We ran LDA on a free-standing 2D crystal of rhombohedral BiSbBr6 (R3, no. 146) (1 monolayer) and found that its electron affinity is 4.56 eV.
When a (100)-oriented orthorhombic Ga2Al3Sb5 surface (Imm2, no. 44) (4.4 Å thick film) is calculated with r2SCAN, the electron affinity is 3.70 eV.
We ran PBE on a (010)-oriented monoclinic InGa2AlP4 surface (Cm, no. 8) (7.9 Å thick film) and found that its electron affinity is 4.07 eV.
When the (0001) surface of ilmenite CdSnO3 (R-3) (15.0 Å film) is calculated with vdW-DF-cx, the electron affinity is 4.87 eV.
We ran r2SCAN on the (11-20) surface of GaAlNAs (P3m1) (7.2 Å film) and found that its electron affinity is 4.35 eV.
When a sheet of Janus SnSSe (P3m1) (2 layers) is calculated with PBE+D3(BJ) (remark: doubtful), the electron affinity is 5.55 eV.
When a free-standing 2D crystal of BiSb3Se2Te4 is calculated with HSE06@PBE, the electron affinity is 4.11 eV.
We ran PBE on a (100)-oriented monoclinic Mg2Ti3O8 surface (C2/m, no. 12) (14.6 Å thick film) and found that its electron affinity is 3.19 eV.
When a free-standing 2D crystal of orthorhombic thallium iodide (TlI) (Cmcm, no. 63) (layer count 2) is calculated with HSE06@PBE, the electron affinity is 2.64 eV. Measurements on TlI (Cmcm) find an electron affinity of 3 eV (p-type).
We ran PBE+D3(BJ) on a (100)-oriented tetragonal Cd2ZnSe3 surface (I-4m2, no. 119) (8.5 Å thick film) and found that its electron affinity is 4.14 eV.
When a (11-20)-oriented trigonal CaZn2P2 surface (P-3m1, no. 164) (8.0 Å thick film) is calculated with HSE06, the electron affinity is 2.55 eV.
When a free-standing 2D crystal of monoclinic WSSe (Cm, no. 8) (1 monolayer) is calculated with PBE, the electron affinity is 3.60 eV.